Computed values

According to transition-state theory on rev-vdW-DF2//r2SCAN+rVV10 (no better than guessing on published processes), the initial uptake of HfI4 with no inhibitor on bare Cu(111) versus amorphous TiO2 with 4.1 OH per nm² (precursor at 10 Pa) (remark: this method missed its lab check on sticking probabilities; first steps on ideal surfaces, not a film's selectivity; one patch of a glass that a learned potential made; this approach missed its lab check on selectivity; uptake on Cu(111) may be too high; uptake on TiO2 may be too high) has a log10 of the relative uptake rate on Cu(111) versus TiO2 at 150 °C of 0.0, a log10 of the relative uptake rate on Cu(111) versus TiO2 at 250 °C of 0.0 and a log10 of the relative uptake rate on Cu(111) versus TiO2 at 350 °C of -0.9.